Sr2Fe3O6Br (Fmm2)
functional: r2SCAN
density: 3.83 g/cm^3
E$_{coh}$: 5.18 eV per atom

FeMg$_{2}$LiO$_{4}$ (I4/mmm, tetragonal)
functional: r²SCAN+U
volume per atom: 9.1 Å³ per atom

Cu$_{2}$NaP (C2/m, monoclinic)
functional: PBEsol
volume per atom: 17.0 Å³ per atom

RbCdAuSe2 (Cmme)
functional: HSE06
calculated band-gap energy: 2.55 eV